Compound, Symmetry, System, measured, Functional, Remark, Result
W2MoGeC4, P3m1, -0.5% biaxial strain in the (11-20) plane, -, AM05, -, electronic density of states near the Fermi level (within about 0.2 eV) 0.527 states/eV per atom
SnBeGe2P4, #82, -, -, r2SCAN+D3(BJ), -, electronic density of states near the Fermi level (within about 0.2 eV) 0.468 states/eV per atom
Au2Ni3Y, #191, -, -, LDA, -, electronic density of states near the Fermi level (within about 0.2 eV) 0.903 states/eV per atom
SnNbS2Se2, #187, at 1.5 GPa, -, LDA+SOC, -, electronic density of states near the Fermi level (within about 0.2 eV) 0.557 states/eV per atom
SnSe, #156, on the lattice of SnS, -, rev-vdW-DF2, doubtful: it relaxed to a cell whose proportions differ from the given one's by over 8%, electronic density of states near the Fermi level (within about 0.2 eV) 0.133 states/eV per atom
ZnMn3C, #221, "+2.4% biaxial strain in the (110) plane, other dimensions held", "unstrained ZnMn3C (cubic, Pm-3m): ordered moment 1.6 μB (for Mn, ferromagnetic cubic phase, between 233 K and 380 K)", HSE06, -, electronic density of states near the Fermi level (within about 0.2 eV) 0.175 states/eV per atom; spin polarization P close to the Fermi level 19.33 %; highest spin magnetic moment among all atomic sites 3.761 μ_B; mean in-plane stress σ∥ (positive = tensile) 5.832 GPa
CaBaN4, #5, -2% biaxial strain in the (001) plane, -, r2SCAN+D3(BJ), -, electronic density of states near the Fermi level (within about 0.2 eV) 0.457 states/eV per atom
Pt2TiSe6, #164, at 8 GPa, -, r2SCAN+D3(BJ), -, electronic density of states near the Fermi level (within about 0.2 eV) 0.247 states/eV per atom